DFT results

[PBE] RhCo3Si4 (space group R3), (0001) biaxial strain, ε = +1.6%: cell length a = 6.471 Å, cell parameter along the c axis = 7.767 Å, density ρ = 6.934 g/cm^3, mean NN distance = 2.345 Å, minimum first-shell distance around Rh = 2.400 Å, largest Rh–ligand distance in the first coordination shell = 2.817 Å
[PBEsol] β-silicon nitride (space group P63/m), (0001) biaxial strain, ε = -0.8%: strain-induced change in total energy = 2.418 meV/atom, average of the two in-plane principal stresses (tension taken as positive) = -4.484 GPa
[PBEsol] Tl2MoO6 (space group P-31m) (remark: doubtful): static relative permittivity = 118.0
[MACE-MPA-0 (machine-learned potential)] YZr2Ni3Al3 (space group Imm2), (001) biaxial strain, ε = +1.2%: atomic volume = 16.9 Å³/atom
[PBEsol] WMo2Al (space group Ama2): atomic volume = 15.0 Å³/atom
[SevenNet-l3i5 (machine-learned potential)] CdMnO2 (space group R-3m): atomic volume = 12.5 Å³/atom
[PBEsol] Pd3Ru (space group Pm-3m) (remark: doubtful): D(E) averaged from about 0.2 eV below to about 0.2 eV above EF = 1.516 states/eV per atom, average vF = 3.137 10⁵ m/s
[MS2] NbWMo5 (space group Fmm2): computed Eg = 0.00 eV
[PBE] AlBPSb (space group R3m), on the lattice of GaBPSb: mean NN distance = 2.157 Å, Al-site bond length averaged over the 3 nearest neighbours = 2.354 Å
[r2SCAN] CoNi2RuSi4 (space group Pm), at 6 GPa: D(E) averaged from about 0.2 eV below to about 0.2 eV above EF = 0.282 states/eV per atom, degree of spin polarisation around EF = -25.31 %, highest spin magnetic moment among all atomic sites = 0.634 μ_B
[SCAN] TaNbP2 (space group C2): computed Eg = 0.00 eV
[PET-OMat-S (machine-learned potential)] cubic indium phosphide (space group F-43m), uniaxially strained by -2.25% along [110], zero transverse strain: strain-induced change in total energy = 4.562 meV/atom, uniaxial stress σ (positive in tension) = -2.494 GPa